Simulation summary

- lithium manganese oxide (Li$_{14}$Mn$_2$O$_9$) in No. 147: HISS calculated bandgap 4.94 eV
- ScYAsSb in No. 160: HISS calculated bandgap 0.00 eV
- Fe-Mn-Ni compound FeMn$_3$Ni$_3$ in No. 160: BEEF-vdW calculated bandgap 0.00 eV
- WAs$_2$ (tungsten diarsenide) in No. 12, biaxial ε$_∥$ = +2.4%, (001) plane: HSE06 calculated bandgap 0.00 eV
- Ti-Mn-Co-Ga compound TiMnCoGa in No. 216, biaxial ε$_∥$ = -2.4%, (001) plane: AM05 calculated bandgap 0.00 eV
- tetragonal TiIr, -1.6% uniaxial strain parallel to [110]: MN15-L calculated bandgap 0.00 eV [lab value: unstrained TiIr (phase not stated): band gap 0 eV (a metal, no gap)]
- lanthanum nickel copper germanide (La$_2$NiCuGe$_4$) in No. 38: LDA calculated bandgap 0.00 eV
- Bi2AsS in R-3m: LDA calculated bandgap 0.00 eV